First-principles data

According to r²SCAN+rVV10, cesium sodium indium telluride (CsNaIn2Te4) (space group P4/mcc) has a volume of 34.5 Å³/atom.